Simulation summary

the Si–Si cleavage step in silicon wet etching by aqueous HF$_2$⁻ with NH$_4$⁺ (cluster model SiH(OH)$_2$-SiH$_3$) (3 additional explicit water molecules, 1 M preassociated etchant, associative pathway) was studied in LC-ωPBE-D3(BJ)/SMD//B3LYP-D4 (remark: this method missed its lab check), where its Gibbs energy barrier at 25 °C (largest rise from the reactants or any minimum reached first) equals 78.4 kJ/mol and its log10 of the Eyring rate per bond in s⁻¹ (25 °C, 1 mol/L of preassociated etchant) equals -0.9.

one Cl atom replacing one O atom in amorphous In-Ga-Zn oxide (In:Ga:Zn atomic ratio 4:2:3) was studied in HSE06 (remark: a learned potential made the glass; not checked against measurements; some of the neutral vacancies are shallow in r2SCAN, and may ionise in a larger cell), where its standard deviation over sites of the Fermi level, counted upwards from the conduction band minimum, at which the ion takes two electrons and parts into a neutral O vacancy and a distant ion (charge +1) equals 0.17 eV.

Within r2SCAN, cleavage on the (110) plane of cubic SrF$_2$ (space group Fm-3m, cubic) (fluorite phase, cleavage across a 2.05 Å interlayer gap, exposing strontium and fluorine on each face) (remark: on a k-mesh that may miss the band edges) is found to have a theoretical band gap (at a rigid opening of 0.15 Å) of 7.49 eV, a theoretical band gap (at a rigid opening of 0.3 Å) of 7.34 eV, a theoretical band gap (at a rigid opening of 0.45 Å) of 7.20 eV, a theoretical band gap (at a rigid opening of 0.52 Å) of 7.13 eV, a theoretical band gap (at a rigid opening of 0.6 Å) of 7.05 eV and a theoretical band gap (at a rigid opening of 0.8 Å) of 6.84 eV.

Substitutional Hg on the Hf site in monoclinic HfO$_2$ (space group P2$_1$/c, monoclinic) (charge -1, spin 1/2, about C1 symmetry, nucleus: Hf with 7 O at 2.05 to 2.26 Å, 2.08 Å from the atom with the most spin) was studied in PBEsol on HSE06 geometries (remark: the isotropic part lacks core polarization), where its isotropic ¹⁷⁷Hf hyperfine coupling a equals -12.0 MHz and its axial ¹⁷⁷Hf hyperfine coupling b (A∥ = a + 2b) equals 1.12 MHz.

The 10 O atoms (those within 4 Å of the defect) at an O vacancy (charge +2; the missing O was bonded to 2 Ga and 2 Zn; nearest metals Zn at 2.1 Å, Ga at 2.5 Å, Ga at 2.6 Å, Ga at 2.6 Å and Zn at 2.7 Å) in a-GaZnO (Ga:Zn = 1:2) was studied in r2SCAN (remark: not checked against measurements; a learned potential made the glass; without the cell's charged background, about 0.2 eV higher per unit of positive charge), where its mean initial-state O 1s binding-energy shift (relative to the same atoms without the defect) equals -0.04 eV.

Within LAK on r2SCAN geometries, an O atom (bonded to 3 In; 2.89 Å from the defect) at an O vacancy holding one H (charge -1; as H on metal; the missing O was bonded to 1 In, 1 Ga and 1 Zn; nearest metals Ga at 1.5 Å, In at 1.8 Å, Zn at 2.1 Å, In at 3.6 Å and In at 3.6 Å) in amorphous In-Ga-Zn-O (In:Ga:Zn = 2:1:1) (remark: such values missed their lab check; a learned potential made the glass; it may ionize in a larger cell; metals trap two of the electrons, and in HSE06 such forms are almost never as stable as charge +1) is found to have a quadrupole coupling C_Q of ¹⁷O of 4.27 MHz.

Within PBEsol, Si-substituted wurtzite Zn$_{0.67}$Mg$_{0.33}$O (cation-site fraction 4.17%) with compensating cation vacancies (cation-site fraction 4.17%) (fully relaxed, single Zn$_{28}$Mg$_{16}$Si$_2$O$_{48}$ SQS, single domain) (remark: not checked against measurements) is found to have a piezoelectric constant e33 of 1.41 C/m², a piezoelectric constant e31 of -0.53 C/m², a piezoelectric constant e15 of -0.42 C/m² and a piezoelectric constant e31,f of a clamped film of -1.29 C/m².

Within r2SCAN+rVV10, the etch step (*N)2(*NH)SiF + HF(g) → (*N)(*NH)SiF2 + *NH (HF breaking the Si-N back bond (to *N)) on a-Si$_3$N$_4$ slab carrying 4.3 F and 4.3 NH per nm² of surface (central Si with r(Si–F) = 1.59 Å and r(Si–N) = 1.69, 1.80, 1.84 Å before reaction, scissile bond 1.80 Å, A$_{cell}$ = 1.16 nm²) (remark: a ligand bridges two atoms, which the equation doesn't show; its edge-sharing tetrahedra may be unusually reactive; one patch of a glass that a learned potential made; one site of one small amorphous model; the surface is metastable, as it has a lower form) is found to have a zero-point correction to the reaction energy (from the separated reactants to the product) of 0.16 eV.